Computed values

[Tersoff (force field)] SiGe in Cm, uniaxial ε_[010] = +2.4%, ε⊥ = 0: ΔE vs. the undeformed cell = 6.358 meV atom⁻¹, uniaxial stress (tension positive) = 3.925 GPa
[r²SCAN] SnC in R3m, biaxial ε∥ = -1.5%, (0001) plane: hole conductivity effective mass (directional harmonic mean) = 0.219 m₀